With rev-vdW-DF2//r2SCAN+rVV10, we obtain for the reaction H2O(g) → O(surface) + H2(g) on O/Au(111) with 4.6 O atoms nm⁻² adsorbed on the originally clean surface (0.87 nm² cell) (remark: r2SCAN+rVV10 missed its lab check; a rebuilt layer, which a real surface needn't reach) a mean ΔE_rxn from zero up to this coverage of 2.34 eV.